First-principles data

[r2SCAN+U] tetragonal GdMnO4 in P4/nmm: D_calc = 6.66 g/cc, energy relative to the most stable decomposition products = 277 meV atom⁻¹, total density of states (TDOS) at EF = 0.19 per eV per atom